rhombohedral Bi (space group R-3m); DFT (PBEsol); near-Fermi-level density of states (DOS, window half-width ≈ 0.4 eV) 0.229 states/eV per atom
1T-TaS2 (space group P-3m1); LDA+SOC; near-Fermi-level density of states (DOS, window half-width ≈ 0.4 eV) 0.481 states/eV per atom
intermetallic MoRh2Al3 (space group P4/mmm); DFT (LDA); near-Fermi-level density of states (DOS, window half-width ≈ 0.4 eV) 0.613 states/eV per atom; maximum spin magnetic moment on a single atom 0.000 μ_B
intermetallic Ba2Cu3 (space group R-3m); DFT (PBEsol); near-Fermi-level density of states (DOS, window half-width ≈ 0.4 eV) 0.510 states/eV per atom
NiAs-type IrSn (space group P63/mmc); SOGGA; near-Fermi-level density of states (DOS, window half-width ≈ 0.4 eV) 0.446 states/eV per atom
MgAuB4 (magnesium gold boride) (space group P6/mmm), 2 + 2 superlattice; hybrid DFT (HSE06); near-Fermi-level density of states (DOS, window half-width ≈ 0.4 eV) 0.204 states/eV per atom
ordered Ba0.5Sr0.5Ir (space group Pmc21); DFT (LDA); near-Fermi-level density of states (DOS, window half-width ≈ 0.4 eV) 0.552 states/eV per atom
Sc2Ru (space group P4/mmm); TASK; near-Fermi-level density of states (DOS, window half-width ≈ 0.4 eV) 0.744 states/eV per atom
intermetallic Ni2In3 (space group P-3m1); HISS; near-Fermi-level density of states (DOS, window half-width ≈ 0.4 eV) 0.239 states/eV per atom
intermetallic Fe3Al (space group Pm-3n); DFT (PBEsol); near-Fermi-level density of states (DOS, window half-width ≈ 0.4 eV) 0.755 states/eV per atom; spin polarization around the Fermi energy -1.55 %; maximum spin magnetic moment on a single atom 2.128 μ_B; E_MAE (easy axis > 0) 0.000 meV per atom; MAE per unit volume (positive for easy-axis anisotropy) 0.000 MJ/m³; μ_orb of the most magnetic element 0.050 μ_B; vs lab value: Fe3Al (Fm-3m): ordered moment = 1.46 μB (for Fe, Fe II site, average); Fe3Al (phase not stated): magnetic anisotropy constant = 0.004 MJ/m³ (quenched, disordered, 13.9 wt% Al)
intermetallic NbVCr4 (space group F-43m), 1 + 1 superlattice; vdW-DF3-opt1; near-Fermi-level density of states (DOS, window half-width ≈ 0.4 eV) 1.205 states/eV per atom
intermetallic Ti2Ni (space group I4/mmm); DFT (LDA); near-Fermi-level density of states (DOS, window half-width ≈ 0.4 eV) 0.902 states/eV per atom
intermetallic HfZr3Ti3In (space group P-6m2), 1 + 1 superlattice; mBEEF; near-Fermi-level density of states (DOS, window half-width ≈ 0.4 eV) 1.087 states/eV per atom
MnCoFe6Pd2Ni2 (space group Pm), 1 + 1 superlattice; DFT (PBEsol) (remark: doubtful); near-Fermi-level density of states (DOS, window half-width ≈ 0.4 eV) 0.986 states/eV per atom; spin polarization around the Fermi energy -21.56 %; maximum spin magnetic moment on a single atom 2.674 μ_B
Sc2AsBi (space group R-3m); vdW-DF3-opt2; near-Fermi-level density of states (DOS, window half-width ≈ 0.4 eV) 0.282 states/eV per atom
intermetallic NbAlCo4 (space group Pmma), 2 + 2 superlattice; DFT (LDA); near-Fermi-level density of states (DOS, window half-width ≈ 0.4 eV) 1.446 states/eV per atom; spin polarization around the Fermi energy -15.90 %; maximum spin magnetic moment on a single atom 0.484 μ_B
Ca2Al2Ga2SnGe (space group Cmmm), 1 + 1 superlattice; DFT (LDA); near-Fermi-level density of states (DOS, window half-width ≈ 0.4 eV) 0.436 states/eV per atom
LaNbVSi2C (space group P4/mmm), 1 + 1 superlattice; DFT (r2SCAN); near-Fermi-level density of states (DOS, window half-width ≈ 0.4 eV) 0.561 states/eV per atom
intermetallic Ta4FeCo (space group I422); DFT (r2SCAN); near-Fermi-level density of states (DOS, window half-width ≈ 0.4 eV) 0.977 states/eV per atom
intermetallic BaMg2AuZn (space group I4mm); DFT (LDA); near-Fermi-level density of states (DOS, window half-width ≈ 0.4 eV) 0.649 states/eV per atom
CaIrPtSiGe (space group Pmm2), 1 + 1 superlattice; DFT (PBEsol); near-Fermi-level density of states (DOS, window half-width ≈ 0.4 eV) 0.366 states/eV per atom; highest phonon frequency at q = 0 for the cell used in the calculation 402.2 cm⁻¹
intermetallic SrLaAu4Sn4 (space group P4mm), 1 + 1 superlattice; DFT (PBEsol); near-Fermi-level density of states (DOS, window half-width ≈ 0.4 eV) 0.388 states/eV per atom
MoPdCo2Ge2 (molybdenum palladium cobalt germanide) (space group P4mm); DFT (PBEsol) (remark: doubtful: the average over energy may be far from the value at the Fermi level itself, and can even change the other way); near-Fermi-level density of states (DOS, window half-width ≈ 0.4 eV) 1.050 states/eV per atom
Lu3PbC (lutetium lead carbide) (space group Pm-3m); mBEEF; near-Fermi-level density of states (DOS, window half-width ≈ 0.4 eV) 0.408 states/eV per atom